Computed values

* calcium erbium ruthenium oxide Ca₂ErRuO₆ in P2₁/c: DFT (r2SCAN) formation energy -2.76 eV/atom
* intermetallic Y₂CoRhAl in Imm2: DFT (r2SCAN) bulk modulus 93 GPa
* lithium yttrium platinum germanide LiYPtGe₂ in I4̄m2: DFT (r2SCAN) electrons per atom (filled shells, Ge 4p) 3.1, band centre from the Fermi level (filled shells, Ge 4p) -3.06 eV
* intermetallic Y₆MgAg₅ in Immm: DFT (r2SCAN) plasma frequency 3.59 eV, rms Fermi velocity 4.48 ×10⁵ m/s, resistivity times mean free path 17.8 ×10⁻¹⁶ Ω m², lowest plasma frequency 3.42 eV, highest plasma frequency 3.68 eV, resistivity times mean free path along best axis 17.2 ×10⁻¹⁶ Ω m²
* SrPt2GaSi in P4/nmm: DFT (r2SCAN) volume 19.0 Å³/atom
* C₈H₁₈Cl₄N₂O₄Pt in P2₁/c: hybrid DFT (HSE06) calculated band gap 3.73 eV
* strontium nickel germanide SrNiGe₂ in Cmcm: DFT (r2SCAN) states at the Fermi level per eV per atom of its element (Sr 4d) 0.36, states at the Fermi level per eV per atom of its element (Ni 3d) 0.66, states at the Fermi level per eV per atom of its element (Ge 4s) 0.060, states at the Fermi level per eV per atom of its element (Ge 4p) 0.39
* cesium copper mercury sulfide CsCuHgS₂ in P2/c: r²SCAN+rVV10 electrons per atom (filled shells, S 3p) 5.1, band centre from the valence band top (filled shells, S 3p) -2.54 eV
* intermetallic FeNi₂ in Cmcm: DFT (r2SCAN) states at the Fermi level per eV per atom of its element (Fe 3d) 0.64, states at the Fermi level per eV per atom of its element (Ni 3d) 0.44
* chromium iron nitride Cr₂FeN in Cmcm: DFT (r2SCAN) formation energy -0.15 eV/atom
* Cu6TeSe2 in C2/c: DFT (r2SCAN) volume 17.5 Å³/atom
* rubidium platinum oxide Rb₂PtO₂ in I4/mmm: hybrid DFT (HSE06) sizes of the largest moments within atomic spheres (Pt) 0.75 μB, sizes of the largest moments within atomic spheres (O) 0.44 μB